Simulation summary

r²SCAN+rVV10 predicts that ordered K$_{1.5}$Na$_{0.5}$S in P4$_2$/mcm, no. 132 has a heat of formation of -1.24 eV per atom.
DFT-r2SCAN predicts that AgCuB$_2$S$_4$ in I$\bar{4}$, no. 82 has a heat of formation of -0.35 eV per atom.